Calculated properties

With r2SCAN+rVV10, we obtain for a shorted capacitor of wurtzite AlN (0001) between Pt(111) electrodes (8 cation planes thick, fcc Pt strained to fit the film, single domain, with 1/3 F added for each outermost cation at its top interface, polarized toward the top interface, at the interface that the polarization points toward) (remark: not checked against measurements; an electrode reconstructed; the film reconstructed here) an areal density of N(film)–Pt(electrode) contacts of 4.0 per nm², a shortest N(film)–Pt(electrode) distance of 2.06 Å, an average length of interfacial contacts between N atoms of the film and Pt atoms of the electrode of 2.06 Å, an areal density of Al(film)–Pt(electrode) contacts of 16.0 per nm², a shortest Al(film)–Pt(electrode) distance of 2.49 Å and an average length of interfacial contacts between Al atoms of the film and Pt atoms of the electrode of 2.66 Å.